Simulation summary

compound	system	functional	remark	infrared intensity per cell for polarization perpendicular to the surface [km/mol]
α-cristobalite SiO2(101) surface with 4.9 single silanol groups per nm²	band of the twist of CH2 bonded to C and N (2 modes per cell) at the reacting site after the step O-H* + SiMe3(NEt2) → O-SiMe2(NEt2)* + CH4, slab model with a cell area of 1.6 nm²	DFT (PBEsol)	not checked against measurements; the product may have lower forms	32